| Crystal | System | Method | Remark | Result |
|---|---|---|---|---|
| H₃O⁺-mediated Si–N hydrolysis in the SiN_x cluster model Si(NH₂)F₂-N(SiH₃)₂ in aqueous acid | plus 3 explicit H2O, etchant conc. 1 M, proceeding associatively | r²SCAN-D4/SMD//B3LYP-D4 | this method missed its lab check | Gibbs energy of the fourth transition state relative to the separated reactants (Si-N breaks, 25 °C) 10.0 kJ/mol; Gibbs energy of the product complex relative to the separated reactants (25 °C) -52.6 kJ/mol |
| amorphous HfO₂ with 6.7 × 10¹⁴ OH cm⁻² originally, after conversion of 0.8 × 10¹⁴ cm⁻² of them to F | in-plane supercell area: 1.20 nm2 | rev-vdW-DF2//r²SCAN+rVV10 | one patch of a glass that a learned potential made | shift of the vacuum level from the unmodified surface (against the potential deep in the slab) 0.29 eV |